Pb₃SSeTe(110) surface (space group No. 11), 7.7 Å film by DFT-HSE06 => E_vac − E_VBM 5.01 eV
In2GaAlSe6 (space group C2/c), (110) surface, 8.7 Å film by HSEsol => E_vac − E_VBM 6.49 eV
CoCaNaH₆(110) surface (space group No. 216), 7.3 Å film by DFT-HSE06 => E_vac − E_VBM 6.45 eV
chalcopyrite AgInSe2 (space group I-42d), (110) surface, 8.6 Å film by DFT-PBEsol => E_vac − E_VBM 5.61 eV
SiGe₂N₄(010) surface (space group No. 11), 6.0 Å film by HSE06@PBE => E_vac − E_VBM 7.01 eV
ZnAgPO₄(100) surface (space group No. 82), 7.7 Å film by SCAN+rVV10 => E_vac − E_VBM 7.12 eV
K4H3F (space group I4/mmm), (100) surface, 11.0 Å film by DFT-r2SCAN => E_vac − E_VBM 3.96 eV
MgCsI₃(10-10) surface (space group No. 194), 14.1 Å film by DFT-HSE06 => E_vac − E_VBM 5.95 eV
BeLiAs(11-20) surface (space group No. 186), 3.8 Å film by DFT-r2SCAN => E_vac − E_VBM 3.94 eV
InSeO₃F(001) surface (space group No. 2), 19.6 Å film by sX-LDA => E_vac − E_VBM 8.16 eV
SnPtS2Se2 (space group Cm), sheet, 2 layers by r2SCAN+D3(BJ) (remark: doubtful) => E_vac − E_VBM 5.39 eV
Sr4O3F2 (space group C2/m), (001) surface, 15.3 Å film by HSE12 => E_vac − E_VBM 5.78 eV
VOF (space group P41212), (001) surface, 9.1 Å film by HSE12 (remark: doubtful: this k-mesh is coarse for a metal) => E_vac − E_VBM 5.79 eV
SnSiO₄(010) surface (space group No. 65), 6.4 Å film by DFT-PBEsol => E_vac − E_VBM 7.59 eV
BiSeBr (space group No. 186), 2D sheet, 3 layers by r2SCAN+D3(BJ) (remark: doubtful) => E_vac − E_VBM 6.76 eV
ZnBaOS(110) surface (space group No. 29), 10.2 Å film by sX-LDA => E_vac − E_VBM 4.78 eV
TlIO4 (space group I41/a), (100) surface, 8.8 Å film by DFT-r2SCAN => E_vac − E_VBM 7.23 eV
CaYAuSn (space group F-43m), (110) surface, 5.2 Å film by DFT-HSE06 => E_vac − E_VBM 3.54 eV
Al₃As₂Sb(010) surface (space group No. 31), 12.4 Å film by rVV10 => E_vac − E_VBM 5.11 eV
FrCuO (space group Cmcm), (100) surface, 15.2 Å film by HISS+SOC => E_vac − E_VBM 3.41 eV
H₃OBr (space group No. 160), 2D sheet, 2 layers by HSE06+D3 (remark: doubtful) => E_vac − E_VBM 8.48 eV
Al₂Ga₂BAs₅(11-20) surface (space group No. 160), 7.8 Å film by WC => E_vac − E_VBM 5.07 eV
CoTeBr (space group No. 12), 2D sheet, 3 layers by DFT-HSE06 => E_vac − E_VBM 5.68 eV
HfSnS4 (space group C2/c), sheet, 1 layer by HLE17 => E_vac − E_VBM 8.36 eV
ZnCd₄S₄Te(11-20) surface (space group No. 160), 8.3 Å film by vdW-DF-cx => E_vac − E_VBM 5.58 eV
beta-BiCsS₂(001) surface, 3.6 Å film by SCAN+rVV10 => E_vac − E_VBM 4.48 eV
SnGe₃C₂(11-20) surface (space group No. 156), 3.6 Å film by r2SCAN+D3(BJ)+SOC => E_vac − E_VBM 4.86 eV
fergusonite NbLuO₄(010) surface, 16.2 Å film by DFT-PBEsol => E_vac − E_VBM 7.18 eV
AlInPAs(010) surface (space group No. 8), 10.2 Å film by DFT-r2SCAN => E_vac − E_VBM 5.52 eV
Ag2ZrCl6 (space group R-3), (10-11) surface, 10.9 Å film by DFT-HSE06 => E_vac − E_VBM 7.78 eV
PbIn₂F₄ (space group No. 139), 2D sheet, 4 layers by rev-vdW-DF2 => E_vac − E_VBM 4.81 eV
SnO₂(100) surface (space group No. 62), 9.2 Å film by DFT (LDA) => E_vac − E_VBM 7.27 eV; vs measured: SnO2 (P42/mnm): ionisation energy = 8.6 eV